Simulation summary

Crystal, Symmetry, Functional, Result
omeiite (OsAs2), -, r2SCAN meta-GGA, average Os vibrational frequency ωav 160 cm^-1; average As vibrational frequency ωav 222 cm^-1
LuPt2Si2, P4/nmm, r2SCAN meta-GGA, average Lu vibrational frequency ωav 84 cm^-1; average Pt vibrational frequency ωav 107 cm^-1; average Si vibrational frequency ωav 315 cm^-1